DFT results

When Pd2SrAs2 (No. 139) is calculated with DFT-PBEsol, the density of states within about 0.2 eV of the Fermi energy is 0.381 states/eV per atom.
When VHfN2F2 (No. 6) is calculated with PW91, the density of states within about 0.2 eV of the Fermi energy is 0.385 states/eV per atom, the spin polarisation near the Fermi level is 100 % and the maximum atom-resolved spin moment is 0.976 μB.